DD-PBE0 on HSE06 geometries gives a complex of calcium on the aluminum site and calcium on the aluminum site in AlN (charge 0, spin 1, about C1 symmetry, nucleus: Al with 4 N at 1.86 to 1.90 Å, 3.81 Å from the atom with the most spin) a quadrupole coupling constant CQ(²⁷Al) of 6.15 MHz and a spin density integrated over the atom's Voronoi cell of -0.004 electrons.
r2SCAN+rVV10 predicts that the band of the up-and-down vibration of H bonded to three Ir (one mode per cell) at the reacting site after the step Me* → CH2* + H* (earlier: Me is adsorbed alone) on bare Ir(111) (1.0 nm² cell) (remark: not checked against measurements; other bonds also changed, which the equation doesn't show; the product may have lower forms) has an IIR per cell (E ⊥ surface) of 0.4 km/mol.
rev-vdW-DF2 gives H adatom on Si-terminated PtSi(011) (axes b < a < c) at an F precoverage of 11.4 nm⁻² (slab cell with a surface area of 1.58 nm²) (remark: the surface itself rearranges; the layer rearranges into a lower form than its reference; an adsorbed state may be short-lived; the layer has a lower arrangement that the search missed; the search may have missed a lower arrangement of the layer; may include a further rebuilding of the surface; the layer is metastable) a net Bader charge of the adsorbate of -0.05 e, a ΔΦ_ads of -0.04 eV and a largest harmonic frequency of the adsorbed species of 1943 cm-1.
DFT-PBEsol gives monoclinic (P21/c) Hf0.5Zr0.5O2 with Al on 12.5% of the cation sites and compensating vacancies on 3.12% of the O sites (clamped to the polar phase's (111) plane at 0% biaxial strain, in its own lowest orientation, one quasi-random Hf14Zr14Al4O62 cell) (remark: not checked against measurements; the polar phase is strongly distorted; a more distorted form of the stress-free polar phase is lower; the monoclinic phase is strongly distorted) a total energy difference with respect to the Pca2_1 ferroelectric film of -6.2 meV per formula unit.
r2SCAN on HSE06 geometries gives a complex of yttrium on the zirconium site and niobium on the zirconium site in m-ZrO2 (charge -1, spin 1/2, about C1 symmetry, nucleus: Zr with 7 O at 2.05 to 2.28 Å, 3.42 Å from the atom with the most spin) (remark: hardly checked against measurements for such a metal; the isotropic part is numerically unsure by about 3 MHz; the isotropic part lacks core polarization; in a test radical the isotropic part was over 25% off the all-electron value) a ⁹¹Zr isotropic hyperfine coupling constant of -9.50 MHz.
DFT-r2SCAN predicts that an O atom (bonded to 1 In and 2 Ga; 3.81 Å from the defect) at an O vacancy (charge +2; the missing O was bonded to 1 In and 2 Ga; nearest metals In at 2.2 Å, Ga at 2.4 Å, Ga at 2.8 Å, In at 2.9 Å and In at 3.4 Å) in amorphous indium-gallium oxide (1:1 In:Ga) (remark: such values missed their lab check; a learned potential made the glass; includes a lasting rearrangement of the glass) has a C_Q(¹⁷O) of -4.93 MHz and an electric field gradient asymmetry parameter of 0.64.
r2SCAN+rVV10 gives the reaction Si-H + CH3OH → Si-OCH3 + H2 of one molecule with one Si-H bond in hydrogenated amorphous silicon carbide (SiC:H) with 42% H (modelled as Si40C44H60) (at one 1.48 Å bond picked as typical, with the attacked Si bonded to 1 H and 3 C, and the leaving H to 1 Si) (remark: the glass is a bond-switching model) a calculated gamma-point energy gap of the simulation cell before exposure to the molecule of 3.16 eV, a calculated supercell band gap at Γ with the unreacted molecule nearby of 3.12 eV, a calculated Eg (Γ point, TS) of 2.95 eV and a calculated cell bandgap at the Γ point after the reaction of 3.16 eV.
r2SCAN+rVV10 gives the reaction Si-O + H2 → Si-H + H-O of one molecule with one Si-O bond in amorphous MgSiO3 (at one 1.62 Å bond picked for a low product, with the attacked Si bonded to 4 O, and the leaving O to 1 Si and 2 Mg at angles of 91° and 170° to the bond) (remark: barely checked against measurements; a learned potential made the glass; other bonds change too; probably about 0.2 eV too low, to judge by coupled cluster on molecules; the search is unsure in glasses with a metal; includes the molecule's move from another atom, where it may react more easily) an activation energy Ea from the lowest-energy pre-reaction state at the bond of 1.98 eV.
r2SCAN+rVV10 predicts that Cp2Mg on the clean Cu(100) surface (adsorbed as the whole molecule, 0.99 per square nanometre) (remark: at best metastable, as a reacted form is lower in r2SCAN+rVV10) has a shortest C-Cu bond length between adsorbate and surface of 2.48 Å, a largest change in Mg–C bond distance upon adsorption of 0.034 Å and a largest change in C-C bond length on adsorption of 0.010 Å.
DD-r2SCAN predicts that interstitial H next to interstitial O in bixbyite In2O3 [Ia-3] (net spin 0 μB at charge +1 and 1 μB at charge 0, in a metastable form at charge +1) (remark: a lower electronic state was found; one charge is never the lowest (negative U); one vibration describes it poorly; from an extrapolated curve; such barriers missed their lab check, and real ones can be far lower) has an Eb,n (classical, CC diagram, q = +1 before capture) of 0.62 eV and an activation barrier for capture of an electron at charge +1, Marcus model of 0.31 eV.
r2SCAN + one-dimensional multiphonon theory with HSE06 coupling predicts that a vacancy of C next to interstitial H in C [Fd-3m] (net spin 2 μB at charge -1 and 1 μB at charge -2) (remark: the carrier changes its orbital on the way; from an extrapolated curve; other routes probably dominate; such values missed their lab check badly, and real capture can be far faster) has an electron trapping cross-section at 300 K, direct multiphonon mechanism, trap charge -1 before capture of 2.8e-20 cm².
r2SCAN ΔSCF predicts that a complex of zinc on the gallium site and tin on the gallium site in GaN (charge 0, atom: Sn with 4 N at 2.02 to 2.05 Å, part of the defect) (remark: such values missed their lab check, which had only other elements) has a Sn 3d core-level binding energy shift relative to substitutional Sn on the Ga site in charge state +1 of -0.49 eV, a Sn 3d BE shift due to initial-state effects, relative to the Sn-on-Ga defect at q = +1 of -0.49 eV and a core-hole screening contribution to the Sn 3d binding-energy shift with respect to substitutional Sn_Ga with charge +1 of 0.00 eV.
r2SCAN+rVV10 predicts that the band of the twist of CH2 bonded to C and N (mixed with the wag of CH2 bonded to two C; the higher in wavenumber of 2 such; one mode per cell) at the reacting site after the step O-H* + SiMe3(NC4H8) → O-SiMe2(NC4H8)* + CH4 on α-cristobalite SiO2(101) surface with 4.9 single silanol groups per nm² (1.6 nm² per periodic cell) (remark: such values missed their lab check in r2SCAN+rVV10; the product may have lower forms) has a harmonic normal-mode frequency of 1325 cm-1.
PBEsol on HSE06 geometries gives zinc on the lanthanum site in A-type La2O3 (charge +2, spin 3/2, about C3v symmetry, nucleus: O with 1 Zn at 2.00 Å and 3 La at 2.43 to 2.61 Å, 3.13 Å from the atom with the most spin, mean of 3 alike) (remark: a lower, rearranged state exists; the ground state is unsure) an isotropic ¹⁷O hyperfine constant A_iso of -1.78 MHz, a uniaxial hyperfine constant b of the oxygen-17 nucleus (A∥ = a + 2b) of -3.29 MHz, a ¹⁷O CQ of -2.15 MHz and a spin density integrated over the atom's Voronoi cell of 0.130 electrons.
rev-vdW-DF2 predicts that the reaction SiH3Cl* → SiH2Cl* + H* on Si-terminated IrSi(011) (axes b < a < c) precovered with 2.5 CH2CHCH2 per nm² (slab cell with a surface area of 1.57 nm²) (remark: not checked against measurements) has a ΔE_rxn (species adsorbed separately) of -2.10 eV.
DD-r2SCAN gives aluminum on the zirconium site in HfZrO4 [Pc] (total magnetic moment 2 μB for q = +1 and 1 μB for q = 0) (remark: the same atoms are lower as another defect; from an extrapolated curve; such values missed their lab check) a Franck–Condon shift dFC in charge state +1, from the geometry of charge state 0 of 1.21 eV and a Huang–Rhys factor on the q = +1 potential energy surface, starting from the q = 0 structure of 37.